Simulation summary

ωB97X-D3(BJ) run on TS of the ligand exchange SiH(CH3)3(g) + GeH4(g) → SiH2(CH3)2(g) + GeH3CH3(g), singlet path finished: Ge-C distance (forming bond) = 2.23 Å, Ge-C Mayer bond order (forming bond) = 0.50